Computed values

Formula  Symmetry  System  measured  Method  Remark  Result
cubic BAs  F$\bar{4}$3m  (110) surface, t$_{film}$ = 20.4 Å  -  DFT-LDA  -  EA 4.87 eV
orthorhombic RuSe$_2$  Pnnm  I replacing Se, 25% I doping  -  DFT (PBE)  -  theoretical E$_{LUMO}$ − E$_{HOMO}$ 0.000 eV
ferroelectric LiTaO3  R3c  (11-20) surface, 10.3 Å film  -  SevenNet-l3i5 (machine-learned potential)  -  surface energy 1.12 J/m2
monoclinic SnHgSe$_2$  Cm  sheet, 3 layers thick  -  PBE+D3(BJ)  -  ionization potential (IP) 5.41 eV
rhombohedral Y$_2$CO  R$\bar{3}$m  N replacing O, 1/7 substitution  -  DFT-LDA  -  DOS near E$_F$ (about ±0.4 eV) 0.246 states/eV per atom
cubic AlN  F$\bar{4}$3m  (110) surface, t$_{film}$ = 6.2 Å  AlN (wurtzite, P63mc): electron affinity = 1.9 eV (298 K)  DFT (PBE)  -  EA 3.27 eV
cubic NbNiSi  F$\bar{4}$3m  (110) surface, t$_{film}$ = 9.8 Å  -  DFT-LDA  -  mean NN distance 2.353 Å; slab thickness between the outermost nuclei 8.078 Å; shortest interatomic distance 2.283 Å
orthorhombic GeSiO$_4$  Cmmm  neutral vacant O site (next to 1 Ge and 2 Si), in-plane biaxial strain of -1.5%, (001)-oriented ({001} in the tetragonal setting), supercell size 24 atoms  -  PBE0@PBE  -  theoretical maximum bandgap in the neighbourhood of the Fermi energy 5.199 eV; theoretical E$_{LUMO}$ − E$_{HOMO}$ 5.199 eV
CoPd2Ni3  Amm2  (010) surface, 5.6 Å film  -  MACE-MPA-0 (machine-learned potential)  -  surface energy 1.86 J/m2
monoclinic GaB$_5$As$_6$  Cm  -  -  HSE06@PBE  -  theoretical bandgap 1.15 eV
D023 ZrAl$_3$  -  (100) surface, t$_{film}$ = 10.0 Å  -  PET-MAD-S 1.6 (machine-learned potential)  -  surface energy 1.75 J/m2
AlBNSb  R3m  (11-20) surface, 5.1 Å film  -  DFT-LDA  -  work function φ 4.57 eV
BaSrCa4F12  C2/m  -  -  DFT (PBE)  -  density 3.649 g cm⁻³; mean NN distance 2.419 Å; cell length a 7.010 Å; unit-cell edge length b 12.03 Å; c-axis length 7.019 Å; conventional-cell β 109.5 deg
trigonal InAlPSb  P3m1  -  -  DFT (PBE)  -  DOS near E$_F$ (about ±0.2 eV) 0.081 states/eV per atom
rhombohedral ZnBi$_2$Te$_4$  R$\bar{3}$m  sheet, 2 layers thick  -  HSE06 hybrid DFT  -  EA 4.31 eV
trigonal Ga$_2$AlP$_3$  P3m1  Zn replacing Ga (site 1 of 2), 1/8 substitution  -  r2SCAN+D3(BJ)  doubtful: it includes the strain energy of another functional's geometry  ΔE$_{sub}$ 1.11 eV